Formula, Space group, Method, Remark, Result, experiment
Au₂ZnO₄, "I4₁/amd, tetragonal", HSE, -, high-frequency dielectric constant ε∞ 4.78; refr. index 2.19; n_max − n_min 0.532; below-bandgap Fresnel reflectance 0.138; electronic polarizability 13.2 Å³ per formula unit, -
Au₂AgF₁₂, "P-1, triclinic", r2SCAN+rVV10 and HSE06, -, high-frequency dielectric constant ε∞ 3.05; ε_ion 1.10; refr. index 1.75; n_max − n_min 0.110; below-bandgap Fresnel reflectance 0.074; electronic polarizability 19.7 Å³ per formula unit, -
WTmO₄Cl, "P-1, triclinic", HSE, -, high-frequency dielectric constant ε∞ 3.25; refr. index 1.80; n_max − n_min 0.065; below-bandgap Fresnel reflectance 0.082; electronic polarizability 12.1 Å³ per formula unit, -
NbLaSr₂N₄, "Pmn2₁, orthorhombic", HSE, -, high-frequency dielectric constant ε∞ 5.16; refr. index 2.27; n_max − n_min 0.131; below-bandgap Fresnel reflectance 0.151; electronic polarizability 21.6 Å³ per formula unit, -
MgS₂O₇, "P-1, triclinic", r²SCAN, -, high-frequency dielectric constant ε∞ 2.23; ε_ion 2.18; refr. index 1.49; n_max − n_min 0.038; below-bandgap Fresnel reflectance 0.039; electronic polarizability 9.39 Å³ per formula unit, -
SnFeLaCaO₆, "Pc, monoclinic", r2SCAN+U and HSE06, -, high-frequency dielectric constant ε∞ 4.42; ε_ion 18.5; refr. index 2.10; n_max − n_min 0.016; below-bandgap Fresnel reflectance 0.126; electronic polarizability 15.8 Å³ per formula unit, -
Sn2SeS, P21/m, HSE, -, high-frequency dielectric constant ε∞ 13.3; refr. index 3.65; n_max − n_min 0.243; below-bandgap Fresnel reflectance 0.325; electronic polarizability 19.9 Å³ per formula unit, -
ZrPbO₃, "Amm2, orthorhombic", r²SCAN, has imaginary modes, high-frequency dielectric constant ε∞ 5.49; refr. index 2.34; n_max − n_min 0.084; below-bandgap Fresnel reflectance 0.161; electronic polarizability 10.5 Å³ per formula unit; highest infrared-active longitudinal optical mode frequency 679 cm⁻¹, "ZrPbO3 (Pbam): electronic permittivity 4.8, refractive index 2.18 (at 589 nm, middle principal value)"
CdLaCsTe₃, "Cmcm, orthorhombic", HSE, -, high-frequency dielectric constant ε∞ 5.74; refr. index 2.40; n_max − n_min 0.343; below-bandgap Fresnel reflectance 0.169; electronic polarizability 34.5 Å³ per formula unit, -
C5H9N2O8Tb, C2221, HSE, -, high-frequency dielectric constant ε∞ 2.41; refr. index 1.55; n_max − n_min 0.069; below-bandgap Fresnel reflectance 0.047; electronic polarizability 19.6 Å³ per formula unit, -
AlGaZnF₆, "P312, trigonal", r²SCAN, -, high-frequency dielectric constant ε∞ 2.38; ε_ion 14.6; refr. index 1.54; n_max − n_min 0.007; below-bandgap Fresnel reflectance 0.045; electronic polarizability 9.68 Å³ per formula unit, -
HgAg₂GeS₄, "I-42m, tetragonal", HSE, -, high-frequency dielectric constant ε∞ 6.59; refr. index 2.57; n_max − n_min 0.042; below-bandgap Fresnel reflectance 0.193; electronic polarizability 28.8 Å³ per formula unit, -